## Cu₄HfMg (#216)
LDA (VWN) results
mean density of states in a window of roughly ±0.2 eV centred on E_F: 0.363 states/eV per atom

## Zn₆Fe (#225), +3% biaxial strain in the (111) plane
PBEsol results
lattice parameter along the a axis: 7.434 angstrom
mass density: 7.256 g cm⁻³
mean distance to the closest neighbouring atom: 2.588 angstrom
shortest bond length from Zn to its first coordination sphere: 2.588 angstrom
distance from Zn to its farthest first-shell neighbor: 2.668 angstrom
ε_zz (z normal to the (111) plane): -1.701 %

## BiBa (#194)
RPA@r²SCAN results
formation energy: -1.01 eV/atom

## In2Ga2B4AsP7 (P1), P1 order with 17% unlike pairs
HSE06 results
remark: doubtful: a label or description may not fit the structure that was computed
calculated bandgap energy: 1.01 eV